Compound; Space group; System; Theory; Calculated band gap [eV]; observed
CdSiBi2; I-42d; -2% uniaxial deformation along [100]; sX-LDA; 0.00; -
W10AgAu; C2/m; using the Ta10AgAu cell parameters; r2SCAN; 0.00; -
Y2RuCoZn; Imm2; -; HSEsol; 0.00; -
Fe5In; P-3m1; -; HSE06; 0.00; -
half-Heusler ZrPtPb; -; -; HSE06; 1.11; -
Mg2Sc2Zn; I4/mmm; -; optB86b-vdW; 0.00; -
InRuIrSn; Imm2; -; HISS; 0.00; -
SnSb3; Pmm2; -; HSE06; 0.00; -
Cu; -; (110)-plane biaxial strain: +1.5%; PBEsol; 0.00; unstrained Cu (Fm-3m): band gap 0 eV (a metal, no gap)
ordered In0.8Al0.2As; I-4m2; using the In4AlP5 cell parameters; r2SCAN; 1.07; -
Cs2MgI3Cl; Immm; -; LDA; 2.92; -
CdAs2; I4122; -; HSE06; 0.92; band gap 1.0 eV (tetragonal)
Ga2PN; Cm; -; HSE06; 0.66; -
La3FeBi; R3m; (0001) biaxial strain, ε∥ = +2%, ε⊥ = 0; HSE12s+SOC; 0.00; -
BaZn2Al2; P4/mmm; -; r2SCAN; 0.00; -
Sc2TeS; P63/mmc; -; HSE06; 0.00; -